crystal  system  method  remark  result
free pair of neutral iron and rubidium atoms  lowest electronic state found, head-on collision, by centre-of-mass energy  scalar-relativistic r2SCAN  not checked against measurements  minimum internuclear distance at a collision energy of 1 eV 2.069 Å; minimum internuclear distance at a collision energy of 3 eV 1.839 Å; minimum internuclear distance at a collision energy of 10 eV 1.540 Å; minimum internuclear distance at a collision energy of 30 eV 1.289 Å; minimum internuclear distance at a collision energy of 100 eV 1.022 Å; minimum internuclear distance at a collision energy of 300 eV 0.802 Å
third transition state in the aqueous oxidation of the Si-Si bond of SiH2(OH)-Si(GeH3)3 (a cluster model of SiGe) by H2O2  3 further explicit waters, etchant at 1 mol/L, multistep oxidation; at this point: Si-O forms, Si-Si breaks, O-O breaks and 2 H transfers  B3LYP-D4/C-PCM  -  d(Si–Si) for the bond to the leaving group 2.473 Å; absolute value of the imaginary frequency 432 1/cm
SiO₂ on Si₀.₇₅Ge₀.₂₅(001) biaxially strained to the Si lattice constant  O atom (bonded to 1 H at 0.97 Å and 2 Si at 1.73 to 1.89 Å; bonded to the added H; 0.9 Å into the amorphous SiO2 from the interface) at interstitial H (charge +1; 1.4 Å into the amorphous SiO2 from the interface) in a stack  r2SCAN ΔSCF on HSE06 geometries  atoms' shifts narrowly missed their lab check; one small model of the interface; the alloy is an ordered stand-in; a final state kept from drawing electrons into an empty level  XPS binding-energy shift of O 1s from the same atom's defect-free value 3.48 eV
(110) surface of Pca2_1 ZrO₂  polar axis c, with water at a chemical potential of -1.0 eV from a free molecule's energy at 0 K, lowest termination found  r2SCAN+rVV10  not checked against measurements  water coverage 8.1 H2O per nm²
zinc-blende GaAs  Wᵢ defect, neutral, 1e20 defects/cm³  r2SCAN + T-matrix and Boltzmann transport  this method missed its lab check  average rate of phonon scattering by defects at 0.5 THz 0.14 ns⁻¹; average rate of phonon scattering by defects at 1 THz 3.5 ns⁻¹; average rate of phonon scattering by defects at 1.5 THz 52 ns⁻¹; average rate of phonon scattering by defects at 2 THz 160 ns⁻¹; average rate of phonon scattering by defects at 3 THz 120 ns⁻¹; average rate of phonon scattering by defects at 4 THz 39 ns⁻¹
aqueous Si-O scission with F⁻ as the etching species (Si(OH)F₂-OSiH₃ cluster for SiO₂)  no further explicit waters, etchant at 1 mol/L, associative path  PBE0-D3(BJ)/SMD//B3LYP-D4  this method missed its lab check; the change with temperature is unreliable; with so few waters the separated reactants lie too high, so the etchant seems too reactive  base-10 logarithm of the per-bond Eyring rate in s⁻¹ at 80 °C and an etchant concentration of 1 mol L⁻¹ -0.2
OH-terminated amorphous HfO₂ (6.7 OH nm⁻²)  reaction O-H* + Hf(NMe2)4 → O-Hf(NMe2)3* + HNMe2 (Hf(NMe2)4 = tetrakis(dimethylamido)hafnium) at a full inhibitor layer of pyrrole (bound by pyrrole + OH* → C4H4N* + H2O; 3.3 per nm²), 1.19 nm² cell, gas at 10 Pa  transition-state theory on HSE06-D3(BJ)//r2SCAN+rVV10  not checked against measurements; an unconfirmed saddle; one patch of a glass that a learned potential made; with estimated vibrations  log10 of the net rate per site in s⁻¹ at 150 °C, ignoring competing reactions -8.0; log10 of the net rate per site in s⁻¹ at 250 °C, ignoring competing reactions -7.9; log10 of the net rate per site in s⁻¹ at 350 °C, ignoring competing reactions -7.8
fcc-Cu(111)/melt-quenched-TaN/fcc-Cu(111) stack with a barrier of about 20 Å  the lowest in energy of 3 small samples, listed from the bottom up, close-packed rows parallel, the two leads aligned  DFT-PBEsol  the same calculation in r2SCAN missed its lab check; a learned potential made the glass  lowest unrelaxed work of separation among the cuts 2.84 J/m^2; work of separation with relaxation, at the weakest rigid cut 1.96 J/m^2; rigid W_sep between the lower Cu and the TaN 2.84 J/m^2; rigid W_sep between the TaN and the upper Cu 3.45 J/m^2
reaction Ir(hfac)(CO)* → Ir(hfac)* + CO* on Ir(111)  hfac: hexafluoroacetylacetonate  rev-vdW-DF2  this method missed its lab check  activation barrier relative to the adsorbed reactant 0.44 eV
an O vacancy near the interface of amorphous Al2O3 on bixbyite In2O3(001)  1.9 Å into the amorphous Al2O3 from interface 1, at a site bonded to 3 Al, Fermi level at the VBM of bixbyite In2O3, against O2 molecules  DFT-r2SCAN  one site in one model; includes a wider rearrangement of the stack; not converged with the cell's size; a lower structure may be missing; not checked against measurements  E^f (q = +2) -1.03 eV
T-phase (P4mm) KNbO₃ (001) layer between two grounded Pd (001) contacts  17 cation planes thick, ending in NbO2, fcc Pd strained to fit the film, abrupt single-domain model  PBEsol on r2SCAN+rVV10 geometries  the same calculation in HSE06 missed its lab check; sensitive to the k-mesh; carriers spilled into the film in r2SCAN+rVV10, so barriers and fields reflect a pinned band edge, not the interface  electron SBH at the interface on the tail side of the polarization vector -0.11 eV; n-type SBH (polarization into the interface) -0.45 eV; hole barrier Φh at the interface with negative bound polarization charge 1.66 eV; p-type Schottky barrier with polarisation pointing towards the interface 2.00 eV
amorphous InGaZnO_x (In/Ga/Zn molar ratio 4/1/1)  Zn atom (bonded to 4 O; 2.77 Å from the defect) at interstitial H (charge -1; as H on metal; nearest metals In at 1.8 Å, Zn at 2.1 Å, In at 2.6 Å, Zn at 2.8 Å and In at 3.0 Å)  HSE06 on r2SCAN geometries  such values missed their lab check; a learned potential made the glass; usually not the lowest form at this charge  nuclear quadrupole coupling constant C_Q of ⁶⁷Zn 18.2 MHz
the gas-phase dissociative electron attachment e⁻ + SO2F2 → SO2F + F⁻  -  B2GP-PLYP-D3(BJ)//ωB97X-D3(BJ)  not checked against measurements  thermochemical reaction threshold ΔE(0 K) 1.03 eV
V_O in a-In-Ga-Zn-O (In:Ga:Zn = 10:1:1)  177-atom sample no. 5, Fermi level at the conduction band minimum, against ½O2  HSE06 (relaxed in HSE06)  a learned potential made the glass; not checked against measurements  E_form,min + E_mig (long-range), charge +2 2.42 eV
supported Ni_4 cluster on 1L HfS₂ (1T polytype)  -  r2SCAN+rVV10  this method missed its lab check; reactions weren't searched for, so a lower one may exist  energy difference E(surface bonds broken) − E(lowest intact form) 0.16 eV
an O vacancy near the interface of HfO2 on Si(001)  0.3 Å into the amorphous HfO2 from interface 1, the upper (001) face of Si against HfO2, total charge 0, reaction: among the atoms of the O vacancy + H2, a step that breaks Si-H, Si-H and O-Hf and forms Si-H and Si-H  RPBE  one path at one site in one model; not checked against measurements  formation energy of the initial state from the neutral site and gas-phase H₂ 0.49 eV; energy change from the isolated neutral site and gaseous H₂ to the final state 0.80 eV
free pair of neutral tungsten and rhenium atoms  lowest electronic state found, the interaction energy over the bare nuclei's repulsion  scalar-relativistic r2SCAN  not checked against measurements; lacks spin-orbit coupling, which matters here  screening function Φ(R = 1.8 Å) -3.88e-05; screening function Φ(R = 2 Å) -9.03e-05
amorphous InGaZnO4  In atom (bonded to 5 O at 2.05 to 2.18 Å), defect-free, quenched sample 5  HSE06 on r2SCAN geometries  such values missed their lab check, which had only other elements; a learned potential made the glass  ¹¹⁵In quadrupolar coupling constant C_Q -107 MHz
gaseous Sc(N(CH3)2)3  10 Pa in 100 Pa of N2  ωB97M-V//PBE0-D3(BJ)  not checked against measurements  log10 of the equilibrium monomer fraction at 100 °C, per formula unit -11.0; log10 of the equilibrium monomer fraction at 200 °C, per formula unit -7.2; log10 of the equilibrium monomer fraction at 300 °C, per formula unit -4.8; log10 of the equilibrium monomer fraction at 400 °C, per formula unit -3.1
wurtzite AlN  Sn(Al) defect, charge -1, no free-carrier scattering, averaged over directions  PBEsol (partly with r2SCAN force constants) + T-matrix and Boltzmann transport  the same calculation in r2SCAN missed its lab check on dopants that give free carriers; the defect's scattering is probably a little low; rough, as it's largely extrapolated to long waves  lattice thermal conductivity at 300 K for a defect concentration of 1 × 10²¹ cm⁻³ 21.8 W/m·K
Si–N bond cleavage in the silicon oxynitride cluster model Si(OSiH₃)₂(OH)-NHSiH₃ by HF in aqueous solution  3 further explicit waters, etchant at 1 mol/L, associative path  ωB97M-V/SMD//B3LYP-D4  this method missed its lab check  Gibbs free energy of association of the separated reactants into the reactant complex at 25 °C 28.8 kJ/mol; G(TS1) − G(separated reactants) for Si–F bond formation with H transfer at 25 °C 54.0 kJ/mol; Gibbs free energy of the first intermediate (adduct) relative to the separated reactants at 25 °C 47.6 kJ/mol; ΔG of the second intermediate vs. separated reactants (adduct, 25 °C) -3.0 kJ/mol; G(TS3, Si-N breaking) − ΣG(isolated reactants) at 25 °C 0.5 kJ/mol; ΔG of the product complex vs. separated reactants (25 °C) -16.4 kJ/mol
RuCp2 adsorbed on GaN(0001), with NH2 on three in four of the top Ga atoms and NH3 on the rest  coverage 0.95 per nm², intact  r2SCAN+rVV10  the slab has an unscreened polarization field  surface deformation energy 0.01 eV; adsorbate contribution to the deformation energy 0.00 eV; interaction energy between the deformed adsorbate and the deformed surface -0.54 eV; dispersion component of the adsorption energy from the nonlocal correlation functional -0.38 eV
Al(N(CH3)2)Cl2 adsorbed on Al/Co-terminated CoAl(110)  -  rev-vdW-DF2  this method missed its lab check; some starts fell apart, so it may be short-lived  adsorption energy, with more negative values meaning stronger binding -2.32 eV; ΔE_form, energy zero set by solid Al and CH₄, NH₃, HCl and H₂ gases -2.86 eV
Hf-substituted perovskite SrTiO₃ (1 Hf on Ti sites per 4 formula units)  (001) film clamped to the lattice of LaNiO3, space group P4, pseudocubic axes a ≤ b, single domain at 0 K and fixed strain  r2SCAN+rVV10 with PBEsol's Born charges and ε∞  this method missed its lab check; for one orientation of the dopants; the cell is polar, so this may be a frozen ferroelectric's response; r2SCAN+rVV10 missed a lab check of how strain shifts anatase's soft mode; omits the quantum motion that keeps real SrTiO3 non-polar  field-induced polarization perpendicular to the film at 1 MV/cm, for the softer field polarity 3.59 μC/cm2; volumetric energy storage density (ESD) at 1 MV/cm across the film thickness in the softer bias polarity 1.85 J/cm³
gaseous RuF4⁺  doublet, cation of: ruthenium tetrafluoride  ωB97X-D3(BJ)  a ground state's spin is unsure  q_Hirshfeld(Ru) 1.24 e; Hirshfeld charge per F atom -0.06 e; Hirshfeld ρs(Ru) 0.67; Hirshfeld spin density on each fluorine atom 0.08
a free-standing (100) film of 4 cation layers cut from antipolar orthorhombic (Pbca) Hf0.5Zr0.5O2  indexed on a 10.0 × 5.2 × 5.1 Å cell, Hf and Zr in alternate planes, bare  LDA on r2SCAN+rVV10 geometries  not checked against measurements  E_surf (mean of both faces) 2.04 J/m^2; energy with respect to the bulk monoclinic (P21/c) phase 872.9 meV per cation; energy of the parent bulk crystal relative to the bulk monoclinic (P21/c) phase 26.8 meV per cation; abs. face-to-face vacuum-level offset 0.00 eV
polar orthorhombic (Pca21) HfO2 with Be on 3.12% of the cation sites and compensating vacancies on 1.56% of the O sites  (001) film at -2% biaxial strain, one quasi-random Hf31BeO63 cell  DFT-r2SCAN  not checked against measurements  lattice constant a 5.143 Å; unit-cell parameter b 4.944 Å; c-axis length 5.115 Å
α-GeTe  Co(Ge) defect  DFT-HSE06  -  nearest-neighbour distance dNN of Co (neighbour: Te), charge 0 2.69 Å; off-centre displacement of the Co atom at charge 0 0.07 Å; nearest-neighbour distance dNN of Co (neighbour: Te), charge -1 2.67 Å; off-centre displacement of the Co atom at charge -1 0.08 Å
amorphous SiO2 with 4.1 Si-CH3 per nm²  recoil ejection of Si(CH3)2 from the surface, kick along the outward normal to the group Si(CH3)2 as a whole, which has 2 Si-O bonds to the surface and whose Si lies 2.64 Å below the highest atom, 1.45 nm² cell at 0 K, one trajectory after a recoil of 15.83 eV  r2SCAN molecular dynamics  a learned potential made the glass  Ek of Si(CH₃)₂ normal to the surface (t = 72.18 fs) 3.25 eV; Ek of Si(CH₃)₂ normal to the surface (t = 89.35 fs) 1.97 eV; Ek of Si(CH₃)₂ normal to the surface (t = 116.35 fs) 0.85 eV; Ek of Si(CH₃)₂ normal to the surface (t = 150.71 fs) 0.54 eV; Ek of Si(CH₃)₂ normal to the surface (t = 189.79 fs) 0.39 eV; Ek of Si(CH₃)₂ normal to the surface (t = 233.27 fs) 0.36 eV
the reaction TaNI2* → TaI2* + N* on N-terminated ε-TaN(10-11)  -  harmonic transition-state theory on RPBE//rev-vdW-DF2  -  log10(k1/s⁻¹), forward step, T = 200 °C -4.9; log10(k1/s⁻¹), forward step, T = 300 °C -1.8; log10(k1/s⁻¹), forward step, T = 400 °C 0.4; log10 of the reverse rate coefficient in s⁻¹ per surface site at 300 °C, for unit coverages of the reacting species 8.4
atomic H adsorbed on chlorinated α-Al2O3(0001), with 5.1 terminal Cl and 5.1 bridging OH per nm²  coverage 0.73 per nm²  r2SCAN+rVV10  -  net atoms-in-molecules (Bader) charge on the adsorbate -0.07 e; VL shift upon adsorption -0.13 eV; absolute Hirshfeld spin moment of the adsorbate 0.48 μB
amorphous indium gallium oxide (In:Ga = 2:1 in atomic ratio) with interstitial oxygen  at a site where it rests at charge 0 as a peroxide ion, with O bonded to Ga at 1.98 Å, In at 2.26 Å, and O bonded to In at 2.22 Å, In at 2.24 Å, Fermi level at the conduction band minimum, against ½O2  HSE06 (relaxed in HSE06)  a learned potential made the glass; not checked against measurements, and a related check on crystals missed; one site in one model  defect formation energy E^f[X^q] for q = 0 0.96 eV; defect formation energy E^f[X^q] for q = -1 0.61 eV; defect formation energy E^f[X^q] for q = -2 -0.60 eV